Simulation summary

Q: What does PBE0+SOC give for ordered CsBa0.25Sr0.75Bi [I-42m, No. 121]?
A: The shear modulus (Hill average) is 6.29 GPa, the Young's modulus (Hill average) is 16.30 GPa, the highest zone-centre vibration of the computed cell is 131.5 cm⁻¹, the energy of mixing from CsSrBi and CsBaBi in the P4/nmm structure is 2.838 meV/atom, the Poisson's ratio (Hill average) is 0.295 and the longitudinal speed of sound in a polycrystal is 2.145 km/s.

Task: estimate the r2SCAN meta-GGA result for Bi1 In2 Sb1 [P-4m2, No. 115].
Answer: shear modulus (Hill average) 19.33 GPa, Young's modulus (Hill average) 49.88 GPa, elastic constant C11 69.44 GPa, elastic constant C12 18.44 GPa, elastic constant C13 30.98 GPa and elastic constant C33 56.91 GPa

Task: estimate the PET-OMAD-S (machine-learned potential) result for Ba1 Cd2 Mg1 Pd2 [P-3m1, No. 164].
Answer: shear modulus (Hill average) 8.01 GPa, Young's modulus (Hill average) 22.90 GPa, elastic constant C11 86.17 GPa, elastic constant C12 80.44 GPa, elastic constant C13 33.09 GPa and elastic constant C33 60.14 GPa

Q: What does SOGGA give for ordered CdSnP0.5As1.5 [C2, No. 5]?
A: The shear modulus (Hill average) is 24.41 GPa, the Young's modulus (Hill average) is 64.34 GPa, the Poisson's ratio (Hill average) is 0.318, the longitudinal speed of sound in a polycrystal is 4.067 km/s, the transverse speed of sound in a polycrystal is 2.101 km/s and the elastic Debye temperature is 233.6 K.